Within ωB97X-D3(BJ), the O-atom transfer WOF<sub>4</sub>(g) + CO(g) → WF<sub>4</sub>(g) + CO<sub>2</sub>(g) is found to have a q_W (Hirshfeld, product 1) of 0.69 e, a distance between the newly bonded C and O atoms in the second product of 1.16 Å, a MBO of the newly formed C–O bond in product 2 of 2.11 and a Hirshfeld charge of the carbon atom in the second product of 0.35 e.